## O6RuSnSr2 in #123
rVV10 results
net moment: 0.20 μB/atom

## RbLuAsI in R3m, at 1 GPa
PBE0@PBE results
theoretical smallest direct gap: 3.444 eV